{"compound": "surface reaction Rh(hfac)(CO)2* -> Rh(hfac)(CO)* + CO* over the (211) facet of Rh precovered with 11.2 B per nm²", "system": "1.78 nm² cell, hfac: hexafluoroacetylacetonate", "method": "harmonic transition-state theory on RPBE//rev-vdW-DF2", "remark": "may be too fast, as any rise to the separated fragments isn't counted", "200 °C forward rate constant, log10(k/s⁻¹)": 12.3, "300 °C forward rate constant, log10(k/s⁻¹)": 12.5, "400 °C forward rate constant, log10(k/s⁻¹)": 12.6, "common logarithm of the reaction probability per molecule striking the surface from the gas at 300 °C": -2.0}
{"compound": "reaction IrCp(CO)2* + H* → Ir(CO)2* + CpH* on Ir(211) precovered with 5.5 H per nm²", "system": "1.82 nm² cell", "method": "harmonic transition-state theory on r2SCAN+rVV10//rev-vdW-DF2", "remark": "the same calculation in rev-vdW-DF2 missed its lab check on clean surfaces' barriers; an adsorbate's ring lies on the surface, and has nearly left its metal; the barrier may be too low, as DFT didn't follow the whole path; only an estimate, as no saddle converged; may be too fast, as any rise to the separated fragments isn't counted", "common logarithm of the rate constant of the forward reaction in s⁻¹ per site, at 200 °C and unit coverages": 1.8, "common logarithm of the rate constant of the forward reaction in s⁻¹ per site, at 300 °C and unit coverages": 3.9, "common logarithm of the rate constant of the forward reaction in s⁻¹ per site, at 400 °C and unit coverages": 5.4}
{"compound": "NH3* → NH2* + H* on Ru(10-15) with 1.2 chd per nm²", "system": "1.69 nm² cell, chd: 1,3-cyclohexadiene", "method": "harmonic transition-state theory on r2SCAN+rVV10//rev-vdW-DF2", "remark": "the same calculation in rev-vdW-DF2 missed its lab check on clean surfaces' barriers", "200 °C forward rate constant, log10(k/s⁻¹)": 4.1, "300 °C forward rate constant, log10(k/s⁻¹)": 5.5, "400 °C forward rate constant, log10(k/s⁻¹)": 6.5, "log10 kb (s⁻¹ per site, unit coverages) at 300 °C": -1.4}
{"compound": "the reaction chd* → cyclo[CH2CHCHCHCHCH]* + H* on Mo(110) precovered with 2.3 (EtCp) per nm²", "system": "1.75 nm² cell, chd: 1,3-cyclohexadiene", "method": "harmonic transition-state theory on r2SCAN+rVV10//rev-vdW-DF2", "remark": "the same calculation in rev-vdW-DF2 missed its lab check on clean surfaces' barriers; may be too fast, as any rise to the separated fragments isn't counted", "200 °C forward rate constant, log10(k/s⁻¹)": 11.8, "300 °C forward rate constant, log10(k/s⁻¹)": 12.1, "400 °C forward rate constant, log10(k/s⁻¹)": 12.3}
{"compound": "the reaction Al(Me-amd)Cl2* → AlCl2* + Me-amd* on Al-terminated NiAl(100)", "system": "Me-amd: N,N'-dimethylacetamidinate", "method": "harmonic transition-state theory on optB88-vdW//rev-vdW-DF2", "remark": "the same calculation in rev-vdW-DF2 missed its lab check on barriers", "200 °C forward rate constant, log10(k/s⁻¹)": 5.8, "300 °C forward rate constant, log10(k/s⁻¹)": 7.2, "400 °C forward rate constant, log10(k/s⁻¹)": 8.3, "common logarithm of the reaction probability per molecule striking the surface from the gas at 300 °C": 0.0}
{"compound": "the reaction CuI* → Cu* + I* on Al-terminated θ-CuAl2(001) precovered with 21.9 Cu per nm²", "system": "1.46 nm² cell", "method": "harmonic transition-state theory on rev-vdW-DF2", "remark": "this method missed its lab check on clean surfaces' barriers; the surface itself rearranges; the layer rearranges into a lower form than its reference; an adsorbed state may be short-lived; it may split as it lands; the layer has a lower arrangement that the search missed; the barrier may be far too high, as the path may not begin at the reactant's lowest pose; counts from the reactant's rearranged layer; the top may be too high, as its layer is in a higher form than the reactant's; the layer is metastable", "200 °C forward rate constant, log10(k/s⁻¹)": 4.3, "300 °C forward rate constant, log10(k/s⁻¹)": 5.8, "400 °C forward rate constant, log10(k/s⁻¹)": 6.9}